First-principles data

hybrid DFT (HSE06) gives a substitutional cobalt impurity in Ge-I (at the measured lattice, charge -2, spin 3/2, about Td symmetry, nucleus: Co with 4 Ge at 2.35 to 2.36 Å, part of the defect and with the most spin) (remark: transition-metal guests' couplings missed their lab check; the orbital term is left out, and may be large) a smallest-magnitude principal value of the ⁵⁹Co hyperfine tensor of -59.2 MHz, a ⁵⁹Co principal hyperfine coupling constant (second largest in magnitude) of -59.2 MHz, a largest-magnitude principal value of the ⁵⁹Co hyperfine tensor of -59.2 MHz and a core-polarisation part of A_iso(⁵⁹Co) of -188 MHz.